| formula | symmetry | system | functional | remark | energy of substitution [eV] |
|---|---|---|---|---|---|
| NbRu2Al | Fm-3m | Pb substituting for Nb, 1 in 8 | HSE06 | - | 3.4 |
| HfSnS<sub>3</sub>Se | P-1, #2 | N-on-S substitution (site 1 of 3), sublattice concentration 1/12 | HSE06+D3(BJ) | doubtful: it includes the strain energy of another functional's geometry | 3.3 |
| Pa | I4/mmm | Zr substituting for Pa, 1 in 32 | PET-MAD-S 1.6 (machine-learned potential) | - | -0.5 |
| hexagonal GaTe | P6<sub>3</sub>/mmc, #194 | Mn-on-Te substitution, sublattice concentration 1/16 | HSE06+D3(BJ) | doubtful: it includes the strain energy of another functional's geometry | 2.5 |